| Compound | Space group | System | Method | Result |
|---|---|---|---|---|
| Co2PbGe2 | P-3m1, trigonal | - | GGA-PBEsol | bulk modulus K 123 GPa |
| CrFeCoSn | F-43m, cubic | - | DFT-LDA | mean density of states in a window of roughly ±0.2 eV centred on EF 0.908 states/eV per atom; mean magnitude of the group velocity on the Fermi surface 1.298 10⁵ m/s; spin polarization near EF 94.62 %; highest spin magnetic moment among all atomic sites 1.716 μ_B |
| L10 MnPd | P4/mmm | +3% uniaxial strain along [001], other dimensions held | r²SCAN | mean distance to the closest neighbouring atom 2.746 Å; smallest first-neighbour distance of palladium 2.746 Å; first-shell Pd bond distance (max.) 2.892 Å |
| 1T-niobium(IV) sulfide | P-3m1, trigonal | - | BEEF-vdW | mean atomic volume 21.0 A^3/atom |
| Hf2Zr2CN3 | P4/mmm, tetragonal | - | r2SCAN-L | formation enthalpy -1.70 eV/atom |
| Sr4La2AlInO2 | I4/mmm, tetragonal | - | GGA-PBEsol | mean atomic volume 26.1 A^3/atom |
| TiAlSb | P4/nmm, tetragonal | - | GGA-PBEsol | mean density of states in a window of roughly ±0.2 eV centred on EF 0.789 states/eV per atom; shear modulus (VRH average) 46.66 GPa; Young's modulus (Voigt–Reuss–Hill average) 120.7 GPa; single-crystal elastic constant C11 157.2 GPa; single-crystal elastic constant C12 98.79 GPa; single-crystal elastic constant C13 57.24 GPa |
| ZrIr2Zn | P4/mmm, tetragonal | under biaxial strain of -0.75% in the (110) plane | r2SCAN+SOC | mean density of states in a window of roughly ±0.2 eV centred on EF 0.212 states/eV per atom; mean magnitude of the group velocity on the Fermi surface 5.430 10⁵ m/s; strain-induced change in total energy 2.296 meV/atom; average in-plane stress (tensile positive) -3.117 GPa |
| tantalum monoarsenide | I4_1md, tetragonal | +0.5% strain applied along the [001] axis | AM05 | strain-induced change in total energy 0.271 meV/atom; tension-positive uniaxial stress 1.037 GPa |
| Ag2TlBiCl6 | R3, rhombohedral | under biaxial strain of +2% in the (0001) plane | HSE | theoretical E_gap 4.02 eV |
| Zn3GaAlO6 | R3m | - | HSE | theoretical E_gap 3.16 eV |
| CoTiNi2N | P4/mmm, tetragonal | - | vdW-DF-cx | magnetic moment per atom 0.00 μB per atom |